First-principles data

Q: What does r2SCAN+rVV10 give for Sc$_{2}$NS (space group P6$_{3}$/mmc, #194)?
A: The formation energy is -2.18 eV/atom.

Q: What does r2SCAN give for RuVTa (space group I4mm, #107)?
A: The formation energy is -0.33 eV/atom.

Q: What does r2SCAN give for TiMgAc$_{2}$O$_{6}$ (space group P2$_{1}$/m, #11)?
A: The formation energy is -3.54 eV/atom.

Q: What does r2SCAN+rVV10 give for actinium nitride (space group R3m, #160)?
A: The formation energy is -1.37 eV/atom.

Task: estimate the r2SCAN result for Ru2Al2Si (space group P-3m1).
Answer: formation energy -0.53 eV/atom

Task: estimate the r2SCAN+rVV10 result for calcium zirconium borate (space group R$\bar{3}$c, #167).
Answer: formation energy -3.19 eV/atom

Q: What does r2SCAN give for Ag$_{44}$O$_{15}$ (space group P$\bar{4}$2m, #111)?
A: The formation energy is -0.10 eV/atom.

Task: estimate the r2SCAN result for Th$_{2}$O$_{2}$Te (space group I4/mmm, #139).
Answer: formation energy -2.89 eV/atom

Task: estimate the r2SCAN result for BePtOs$_{2}$ (space group F$\bar{4}$3m, #216).
Answer: formation energy 0.39 eV/atom

Q: What does r2SCAN give for NaGa5Ti2O12 (space group Pbam)?
A: The formation energy is -2.46 eV/atom.

Q: What does r2SCAN+D4 give for Te2SO7 (space group Pmn21)?
A: The formation energy is -1.25 eV/atom.

Q: What does r2SCAN give for lithium metasilicate (space group Cmc2$_{1}$, #36)?
A: The formation energy is -2.73 eV/atom.
As measured, it has a formation enthalpy of -1649.5 kJ/mol (single crystal, 298.15 K).

Task: estimate the PBEsol result for BeScC (space group P$\bar{6}$m2, #187).
Answer: formation energy -0.53 eV/atom

Task: estimate the HSE06 result for HgSrO$_{2}$ (space group R$\bar{3}$m, #166).
Answer: formation energy -1.72 eV/atom

Task: estimate the HSE06 result for NiAs-type barium oxide.
Answer: formation energy -2.53 eV/atom
In experiments on BaO (Fm-3m), the formation enthalpy is -553.5 kJ/mol, or -2.868 eV/atom.

Task: estimate the r2SCAN result for Ba(N3)I (space group P4/nmm).
Answer: formation energy -0.80 eV/atom

Task: estimate the r2SCAN+rVV10 result for barium tetrafluoroberyllate (space group I4$_{1}$/amd, #141).
Answer: formation energy -3.89 eV/atom

Q: What does r2SCAN give for CaLiH$_{3}$ (space group Pm$\bar{3}$m, #221)?
A: The formation energy is -0.56 eV/atom.

Q: What does r2SCAN give for SnCdNa$_{2}$ (space group P6$_{3}$/mmc, #194)?
A: The formation energy is -0.28 eV/atom.

Q: What does r2SCAN give for Mg3GaN (space group Pm-3m)?
A: The formation energy is -0.45 eV/atom.

Task: estimate the r2SCAN result for NiMgY (space group Cmcm, #63).
Answer: formation energy -0.29 eV/atom

Q: What does r2SCAN give for BeTiC (space group P$\bar{6}$m2, #187)?
A: The formation energy is -0.68 eV/atom.

Q: What does r2SCAN give for MoO$_{2}$Cl$_{2}$·H$_{2}$O (space group P2$_{1}$/m, #11)?
A: The formation energy is -1.41 eV/atom.
As measured, MoO2Cl2(H2O) (phase not stated) has a formation enthalpy of -245.4 kcal/mol, or -1.33 eV/atom (298 K).

Q: What does r2SCAN give for orthorhombic GaHfTc₄ (space group No. 65)?
A: The formation energy is -0.35 eV/atom.